Calculated properties

* missing oxygen atom in amorphous Ga-Zn oxide with an Ga-to-Zn atomic ratio of 1:5, model 6 (150 atoms/cell): r²SCAN (remark: a learned potential made the glass; not checked against measurements) site-averaged energy over all O sites above the lowest-energy form found, q = +2, locally relaxed 1.64 eV